1. O diffusion along the coincidence interface of Ru(0001) with O-terminated α-quartz SiO2(0001), matched at 13:4 surface cells, rotated by 13.9°, SiO2 strained by -0.9% and -0.9%: RPBE (remark: the same calculation in r2SCAN missed its lab check; an idealized interface; some host atoms leave their sites in the lowest form) segregation energy from its most stable site in bulk Ru (negative if bound) -3.30 eV
2. amorphous In-Ga-Zn oxide (In:Ga:Zn = 3:2:1), In atom (neighbours O at 2.05, 2.10, 2.15, 2.17, 2.18 and 2.47 Å; nearest metal Ga at 3.20 Å; 3.32 Å from the defect) at interstitial H (charge +1; as a hydroxyl; nearest metals Ga at 2.4 Å, In at 2.6 Å, Ga at 2.7 Å, Ga at 2.7 Å and In at 3.2 Å): DFT (r2SCAN) (remark: such values missed their lab check, which had only other elements; a learned potential made the glass) quadrupole coupling C_Q of ¹¹⁵In 237 MHz, field-gradient asymmetry η 0.19
3. N_3≡Mg configuration, Mg substituting for the dangling-bond Ga, near the interface of SiO₂ on the polar Al₀.₂₅Ga₀.₇₅N faces, 0.6 Å into the Al0.25Ga0.75N from interface 1, the metal face, (0001), of Al0.25Ga0.75N against SiO2: hybrid DFT (HSE06) (remark: one site in one model; a metastable level; includes a wider rearrangement of the stack; a broken-symmetry spin state; its depth differs with its charge; this method missed its lab check) transition level above valence band of Al0.25Ga0.75N (+2/+1) 0.02 eV
4. γ-InSe (R3m) with Cl on 3.12% of the Se sites (5.3×10²⁰ cm⁻³), bulk layered crystal, periodic array of neutral dopants, site beside 3 In (in its layer's upper half, along z), at the undoped r2SCAN+rVV10 lattice, no spin-orbit coupling: HSE06 on r2SCAN+rVV10 geometries (remark: this method missed its lab check) computed change in the band gap on doping (between the host-like band edges) -0.046 eV
5. amorphous multicomponent oxide with In, Ga and Zn cations in a mole ratio of 2:1:1, Zn atom (bonded to 4 O; 3.20 Å from the defect) at an O vacancy holding one H (charge -1; as H on metal; the missing O was bonded to 2 In and 1 Ga; nearest metals In at 2.0 Å, In at 2.1 Å, Ga at 2.1 Å, Zn at 2.7 Å and Zn at 3.2 Å): DFT (r2SCAN) (remark: not checked against measurements; a learned potential made the glass; it may ionize in a larger cell; metals trap two of the electrons, and in HSE06 such forms are almost never as stable as charge +1; without the cell's charged background, about 0.2 eV higher per unit of positive charge; with the core hole its sign may differ) initial-state Zn 1s binding-energy shift (relative to its element's mean in the defect-free film) -0.31 eV, initial-state Zn 1s binding-energy shift (relative to the same atom without the defect) 0.02 eV
6. peroxyacetic acid/HF oxidation of the Si-Si bond in the silicon cluster model SiH₂F-SiH₃, in water, 3 further explicit waters, etchant at 1 mol/L, its parts already together, multistep oxidation: ωB97M-V/C-PCM//B3LYP-D4 (remark: this method missed its lab check) Gibbs energy of the reactant complex relative to the separated reactants (25 °C) 24.7 kJ/mol, Gibbs energy of the intermediate relative to the separated reactants (adduct, 25 °C) 52.2 kJ/mol, Gibbs energy of the second transition state relative to the separated reactants (Si-O forms, Si-Si breaks, O-O breaks and 3 H transfers, 25 °C) 88.1 kJ/mol, Gibbs energy of the product complex relative to the separated reactants (25 °C) -507.8 kJ/mol
7. Co (space group P6₃/mmc), under a constant hydrostatic tension of 2 GPa, in shear on (0001) along [1-100], other stresses relaxed, stress and strain counted from the hydrostatic state: DFT (PBEsol) magnetic moment (per 2-atom cell, at 0% shear strain) 3.16 μB, magnetic moment (per 2-atom cell, at 1.4% shear strain) 3.16 μB, magnetic moment (per 2-atom cell, at 3.5% shear strain) 3.16 μB, magnetic moment (per 2-atom cell, at 7% shear strain) 3.17 μB, magnetic moment (per 2-atom cell, at 8.8% shear strain) 3.18 μB, magnetic moment (per 2-atom cell, at 9.3% shear strain) 3.18 μB
8. β-Ga₂O₃ (space group C2/m), V_O-C_O, on the O site with 4 Ga neighbours at a mean 2.01 Å and the O site with 3 Ga neighbours at a mean 1.87 Å, net spin 1 μB at charge +3 and 0 μB at charge +2: HISS (remark: one charge is never the lowest (negative U); the pair isn't bound at some charges; the host also self-traps holes; from an extrapolated curve; such barriers missed their lab check, and real ones can be far lower) classical capture barrier from the configuration-coordinate curves (hole capture at charge +2) 0.05 eV
9. clean Ru(0001), Hf atom (bonded to 4 O, and to Ru of the surface) of intact adsorbed Hf(OtBu)4, coverage 0.63 per nm²: r2SCAN+rVV10 shortest bond length Hf-O 1.94 Å, longest bond length Hf-O 2.17 Å, bond length Hf-Ru (to the surface) 2.59 Å, height above the adsorbate-free surface's top heavy atom 2.4 Å
10. amorphous SiO₂ with a surface OH density of 4.1 nm⁻², band of the torsion of OH bonded to Si (one mode per cell) at the reacting site before the step O-H* + SiMe3(OEt) → O-SiMe2(OEt)* + CH4, 1.5 nm² cell: DFT (PBEsol) (remark: such values missed their lab check in r2SCAN+rVV10; one small patch, and a learned potential made the glass; less sure, as it couples to atoms that were held) harmonic wavenumber 566 cm-1
11. Ga substituting for Al near the a-Al₂O₃/a-In₃GaZn₂O₈ interface, 1.2 Å into the amorphous Al2O3 from interface 2, at a site bonded to 4 O: HISS (remark: one site in one model; shallow levels aren't counted) stable charge across the gap of amorphous In3GaZn2O8 0.00 e
12. indium gallium oxide (amorphous, 2 In per 1 Ga), O atom (bonded to 3 In; 3.99 Å from the defect) at interstitial H (charge -1; as a hydroxyl; nearest metals Ga at 2.4 Å, In at 2.7 Å, In at 2.8 Å, Ga at 2.8 Å and In at 3.0 Å): DFT (r2SCAN) (remark: not checked against measurements; a learned potential made the glass; it may ionize in a larger cell; metals trap two of the electrons, and in HSE06 such forms are almost never as stable as charge +1; without the cell's charged background, about 0.2 eV higher per unit of positive charge; with the core hole its sign may differ) initial-state O 1s binding-energy shift (relative to its element's mean in the defect-free film) -0.43 eV, initial-state O 1s binding-energy shift (relative to the same atom without the defect) 0.16 eV
13. wurtzite zinc monoxide, technetium incorporated on the zinc sublattice, charge +2, spin 1/2, about Cs symmetry, nucleus: O with 1 Tc at 1.90 Å and 3 Zn at 2.05 to 2.10 Å, 1.9 Å from the atom with the most spin, mean of 2 alike: PBEsol on HSE06 geometries (remark: the ground state is unsure) isotropic ¹⁷O hyperfine coupling a 1.05 MHz, axial ¹⁷O hyperfine coupling b (A∥ = a + 2b) -5.08 MHz, quadrupole coupling eQVzz/h of ¹⁷O 3.92 MHz, net spin on the atom (in its Voronoi cell) 0.024 electrons
14. gaseous C3H6, name: propene: G0W0@ωB97X-D3(BJ)//ωB97X-D3(BJ) (remark: not checked against measurements) binding energy of occupied level 8 (counted from the highest, with levels of like energy grouped) 22.5 eV, binding energy of occupied level 9 (counted from the highest, with levels of like energy grouped) 25.2 eV
15. InAs(110) (clean surface), surface As atom (bonded to 3 In, and to Si of the adsorbate; 0.4 Å below the adsorbate-free surface's top heavy atom) beside the adsorbed product of the step SiH3(NiPr2) → SiH3* + NiPr2*, coverage 0.64 per nm²: r2SCAN on r2SCAN+rVV10 geometries (remark: the product may have lower forms) Bader charge of As (ground state) -0.97 e, Bader charge of As (with the core hole, counting its charge) -0.98 e
16. gaseous Mo(OSiH2OSiH2N(CH3)2)(N(CH3)2)3: PBE0-D3(BJ)//ωB97X-D3(BJ) energy of the triplet relative to the singlet 31.3 kJ/mol
17. glassy In₂O₃, O atom (bonded to 3 In; 2.56 Å from the defect) at an O vacancy holding two H (charge 0; as two H on metals; the missing O was bonded to 4 In; nearest metals In at 2.1 Å, In at 2.2 Å, In at 2.4 Å, In at 2.9 Å and In at 3.9 Å): HSE06 on r2SCAN geometries (remark: such values missed their lab check; a learned potential made the glass) quadrupole coupling C_Q of ¹⁷O 4.71 MHz
18. TiAlN₂ (space group I4₁/amd), S bound to the N vacancy, S next to 3 Al and 3 Ti and 2 N: RPBE on rescaled r2SCAN geometries (remark: not checked against measurements; the small cell strains the interstitial, raising its energy) binding energy of interstitial S to the vacancy (positive if they attract, without zero-point energy) 5.67 eV, binding energy of interstitial S to the vacancy (positive if they attract, with zero-point energy from r2SCAN) 5.67 eV
19. rutile TiO₂ (space group P4₂/mnm), Ru_Ti, net spin 2 μB at charge +2 and 3 μB at charge +1: HISS (remark: a lower electronic state was found; depends on the cell's size; the host also self-traps holes; such values missed their lab check) vertical photoionization energy (hole release from charge +2) 1.62 eV
20. loss of one H atom from adsorbed HCOOH to the Mo(321) surface, leaving COOH* and H*, at a (CH₃)₃CN precoverage of 3.0 per nm², 1.67 nm² cell: RPBE//rev-vdW-DF2 (remark: the layer has a lower arrangement that the search missed; counts from the reactant's rearranged layer; the search may have missed a lower arrangement of the layer; the clean surface's cell may differ in width) energy of the transition state less that on the clean surface, both relative to the gas 0.84 eV
21. indium zinc oxide (amorphous, 1 In per 3 Zn), Zn atom (neighbours O at 1.90, 2.01 and 2.05 Å; H at 1.62 Å; nearest metal Zn at 2.97 Å; 1.62 Å from the defect) at an O vacancy holding one H (charge -1; as H on metal; the missing O was bonded to 2 In and 1 Zn; nearest metals Zn at 1.9 Å, In at 2.1 Å, In at 2.2 Å, Zn at 2.6 Å and Zn at 2.9 Å): DFT (r2SCAN) (remark: not checked against measurements; a learned potential made the glass; it may ionize in a larger cell; metals trap two of the electrons, and in HSE06 such forms are almost never as stable as charge +1; without the cell's charged background, about 0.2 eV higher per unit of positive charge; with the core hole its sign may differ) initial-state Zn 1s binding-energy shift (relative to its element's mean in the defect-free film) 0.37 eV, initial-state Zn 1s binding-energy shift (relative to the same atom without the defect) 0.80 eV
22. CuAl₂ (space group I4/mcm), Ru randomly substituted for Cu, 2.9 per 100 lattice sites, or 9% of the Cu sites, atoms at rest, averaged over directions: PBEsol + Kubo-Greenwood residual resistivity 18.5 μΩ cm, residual resistivity per defect concentration 6.5 μΩ cm per % of sites
23. the reaction Si3H8* → SiH3SiHSiH3* + H* on Ru/Si-terminated CsCl-type RuSi(110) precovered with 3.1 PF3 per nm², 0.97 nm² cell: RPBE//rev-vdW-DF2 (remark: not checked against measurements; an adsorbate has partly split; it may split as it lands; an adsorbed state may be short-lived) reaction energy (each species adsorbed separately) -0.04 eV
24. rhombohedral BaTiO3 (space group R3m), Au on Ti's site: hybrid DFT (HSE06) highest stable charge 1 e, lowest stable charge -3 e
25. wurtzite AlN (space group P63mc), Cr on Al's site, charge -1, 4 unpaired electrons: HSE06 (partly with r2SCAN force constants) + T-matrix (remark: not checked against measurements; the defect's scattering is probably a little low; a charged defect's resonance can depend on the cell's size; leaves out scattering by the defect's spin or reorientation) lowest resonant phonon-scattering frequency (sharp or broad, from the scattering phase shifts) 4.0 THz
26. Ge (space group Fd-3m), interstitial Ag at the 30° Shockley partial, Burgers vector 1/6⟨112⟩, line along ⟨110⟩, glide plane (111), core structure: glide set, with its core atoms paired along the line, one defect per 16.1 Å of line: dielectric-dependent r2SCAN hybrid on r2SCAN geometries (remark: the same calculation in r2SCAN missed its lab check in Si; an electronic state is unsure) binding energy to the dislocation (positive if they attract, charge +1) 1.14 eV
27. a shorted capacitor of polar (Pca21) HfO2 (111) between Cr(111) electrodes, 6 cation planes thick, bcc Cr strained to fit the film, abrupt single-domain model, polarization counted from cubic fluorite: RPBE on r2SCAN+rVV10 geometries (remark: not checked against measurements; the electrode is strained by up to 5.6%; sensitive to spin) out-of-plane electric field in the film (negative if it opposes the polarization) 2.9 MV/cm
28. Re (space group P6₃/mmc), in tension along [0001], other stresses relaxed: RPBE (remark: not checked against measurements; in r2SCAN the structure is unstable, or nearly so, even before it's strained; earlier instabilities weren't tested) engineering tensile strain at the peak stress 20 %
29. aminated monoclinic HfO2(001), with 3.8 bridging NH2 and 3.8 bridging OH per nm², then modified (added HF: 5.7 per nm²), recoil ejection of NH3 from the surface, kick along the outward normal to the group NH3 as a whole, which has no covalent bonds to the surface and whose N lies 0.73 Å below the highest atom, 1.06 nm² cell at 0 K, one trajectory after a recoil of 0.6074 eV: r2SCAN molecular dynamics gain in potential energy (at 20.8 fs) 0.14 eV, gain in potential energy (at 44.8 fs) 0.31 eV, gain in potential energy (at 74.8 fs) 0.41 eV, gain in potential energy (at 113.8 fs) 0.47 eV
30. reaction CH₂CHCHO* + O* → CH₂CHCO* + OH* on the Ni(111) surface: r2SCAN+rVV10//rev-vdW-DF2 (remark: not checked against measurements) reaction energy (each species adsorbed separately) 0.11 eV
31. bare rutile GeO2(110), ordered monolayer of the thiol C18H38S (R-SH → RS* + H*, R = octadecyl, H* on a surface anion), 2.8 molecules per nm², 1 per cell: rev-vdW-DF2 (remark: this kind of calculation missed its lab check; sensitive to the slab's thickness) monolayer thickness (from the uncoated surface's top atom to the molecules', not counting H) 12.1 Å
32. the reaction chd* → cyclo[CH2CHCHCHCHCH]* + H* on Rh(111) precovered with 7.9 CO per nm², 1.01 nm² cell, chd: 1,3-cyclohexadiene: harmonic transition-state theory on r2SCAN+rVV10//rev-vdW-DF2 (remark: the same calculation in rev-vdW-DF2 missed its lab check on clean surfaces' barriers; the slab's lower magnetic state isn't used) log10 of the forward rate constant in s⁻¹ (200 °C) 10.6, log10 of the forward rate constant in s⁻¹ (300 °C) 10.9, log10 of the forward rate constant in s⁻¹ (400 °C) 11.2, log10 of the backward rate constant in s⁻¹ (300 °C, per site at unit coverages) 7.0